Computed values

r2SCAN+rVV10 gives a surface Si atom (bonded to 4 Ni and Si, and to Cl of the adsorbate; 0.1 Å above the adsorbate-free surface's top heavy atom) beside reacted SiH2Cl2 (split into ClH2Si (on Ni and Si) and Cl (on Si)) on bare (010) surface of NiSi (space group Pnma, b < a and b < c) (coverage 0.89 × 10¹⁴ cm⁻²) (remark: the thin slab distorts; the surface is metastable, as it has a lower form; other products may be lower) a shortest Si–Ni bond of 2.26 Å, a maximum Si–Ni bond length of 2.44 Å, a Si–Si bond length of 2.48 Å and a surface–adsorbate Si–Cl bond length of 2.11 Å.